Computed values

MACE-MPA-0 (machine-learned potential) run on CrIr3 in Pm-3m, +2% uniaxial strain along [111] finished: lowest zone-centre optic mode frequency (negative when imaginary) = 105.8 1/cm
HSEsol run on NbAgCo4 in F-43m (remark: doubtful) finished: lowest zone-centre optic mode frequency (negative when imaginary) = -302.4 1/cm
r2SCAN+D3(BJ) run on TaSe2H in R3m, on the lattice of TaS2H finished: lowest zone-centre optic mode frequency (negative when imaginary) = 168.8 1/cm
DFT (PBEsol) run on K2CaCdSb2 in P-4m2 finished: lowest zone-centre optic mode frequency (negative when imaginary) = 71.00 1/cm
PET-OMat-S+D3(BJ) (machine-learned potential) run on PbCdBr2I2 in C2/m, +1.12% shear strain between [010] and [001] finished: lowest zone-centre optic mode frequency (negative when imaginary) = 28.88 1/cm
rVV10 run on HgAlSBr in P3m1, on the lattice of HgAlSCl finished: lowest zone-centre optic mode frequency (negative when imaginary) = 24.68 1/cm
r2SCAN meta-GGA run on LaCoAs in I4_1md, on the lattice of LaRhAs finished: lowest zone-centre optic mode frequency (negative when imaginary) = 80.89 1/cm
HSE06 hybrid DFT run on YCuSnS3 in P21/m finished: lowest zone-centre optic mode frequency (negative when imaginary) = 51.86 1/cm
MACE-MPA-0 (machine-learned potential) run on BaZnGe3 in I4mm finished: lowest zone-centre optic mode frequency (negative when imaginary) = 76.10 1/cm
r2SCAN+D3(BJ) run on C2H3AgClN in P21/m, at 6 GPa finished: lowest zone-centre optic mode frequency (negative when imaginary) = 39.15 1/cm
r2SCAN meta-GGA run on CsRbSbF5 in Amm2, -1.6% biaxial strain in the (100) plane finished: lowest zone-centre optic mode frequency (negative when imaginary) = 29.88 1/cm, average ε_∞ = 2.386, orientationally averaged refractive index in the long-wavelength limit = 1.544
PET-OMAD-S (machine-learned potential) run on SrCa3Rh in Pm-3m finished: lowest zone-centre optic mode frequency (negative when imaginary) = 48.33 1/cm
r2SCAN+D3(BJ) run on 2H-VS2 in P63/mmc finished: lowest zone-centre optic mode frequency (negative when imaginary) = 32.89 1/cm
PET-MAD-S 1.6 (machine-learned potential) run on Zr4CN3 in R-3m, +4.5% shear strain between [0001] and [1-100] finished: lowest zone-centre optic mode frequency (negative when imaginary) = 105.9 1/cm
HSE06 hybrid DFT run on Cu3Au-type TaIr3, at 2 GPa finished: lowest zone-centre optic mode frequency (negative when imaginary) = 130.2 1/cm
DFT (PBEsol) run on CoMo3 in Immm, +1% uniaxial strain along [001], other dimensions held finished: lowest zone-centre optic mode frequency (negative when imaginary) = 122.5 1/cm